monoclinic ordered Mg$_{0.2}$Cd$_{0.8}$Se [Cm, No. 8] by LDA => calculated band gap 0.8 eV
monoclinic ordered Sn$_{0.125}$Si$_{0.375}$Ge$_{0.5}$ [Cm, No. 8] by LDA (remark: doubtful: the gap is so narrow that the bands may be crossed or inverted) => calculated band gap 0.0 eV